Computed values

formula, space group, case, theory, remark, true interstitial energy above the ground-state configuration on a host lattice site [eV]
HfB2, P6/mmm, Zn_i migration, RPBE on r2SCAN geometries, not checked against measurements, 3.36
Pd2Si, P-62m, Re migration by the interstitial mechanism, r2SCAN, not checked against measurements, 0.11